Computed values

rev-vdW-DF2//r²SCAN+rVV10 predicts that TiBr4 adsorbed on bare Ru(0001) slab (in-plane cell area 1.01 nm²) (remark: this method missed its lab check on desorption; the adsorbed molecule has a nearly broken bond) has a molecular adsorption energy (negative if bound) of -3.80 eV.

ωB97M-V//r²SCAN+rVV10 predicts that (diisopropylamino)silane adsorbed on methylated amorphous SiO2 with 2.8 × 10¹⁴ Si-CH3/cm² and 1.4 × 10¹⁴ OH/cm² (SiOCH model) (in-plane cell area 1.45 nm²) (remark: not checked against measurements; one patch of a glass that a learned potential made; the slab may have a lower form) has a molecular adsorption energy (negative if bound) of -0.80 eV.

r²SCAN+rVV10 predicts that H2 adsorbed on a full inhibitor layer of hexafluoroacetylacetone (enol) (bound by Hhfac → C5HO2F6* + ½ H2; 2.0 per nm²) on bare W(110) slab (in-plane cell area 1.48 nm²) (remark: this method missed its lab check on layers' densities and losses; the adsorbed molecule has a nearly broken bond) has a molecular adsorption energy (negative if bound) of -0.66 eV.

rev-vdW-DF2//r²SCAN+rVV10 predicts that MoCl5 adsorbed on a full inhibitor layer of aniline (bound by aniline → C6H6N* + H*; 1.7 per nm²) on bare amorphous HfO2 surface (in-plane cell area 1.19 nm²) (remark: not checked against measurements; includes a rearrangement of the surface; one patch of a glass that a learned potential made) has a molecular adsorption energy (negative if bound) of -2.20 eV.

RPBE//r²SCAN+rVV10 gives aniline adsorbed on bare Mo(110) slab (in-plane cell area 1.12 nm²) (remark: not checked against measurements) a molecular adsorption energy (negative if bound) of -1.28 eV.

ωB97M-V//r²SCAN+rVV10 gives bis(tert-butylimido)bis(dimethylamido)molybdenum adsorbed on (0001) surface of β-Si3N4 with 6.0 OH and 6.0 NH groups per square nanometre (in-plane cell area 1.50 nm²) (remark: not checked against measurements; the slab has a lower form) a molecular adsorption energy (negative if bound) of -1.11 eV.

optB88-vdW//r²SCAN+rVV10 predicts that butanoic acid adsorbed on bare Cu(111) slab (in-plane cell area 0.88 nm²) (remark: not checked against measurements) has a molecular adsorption energy (negative if bound) of -0.69 eV.

r²SCAN+rVV10 gives MoO2Cl2 adsorbed on a full inhibitor layer of ethanethiol (bound by EtSH → C2H5S* + ½ H2; 5.0 per nm²), less one molecule per cell, on clean TiN(100) surface (in-plane cell area 1.78 nm²) (remark: not checked against measurements; its electronic state is in doubt; the inhibitors move aside, over an unknown barrier) a molecular adsorption energy (negative if bound) of -3.15 eV.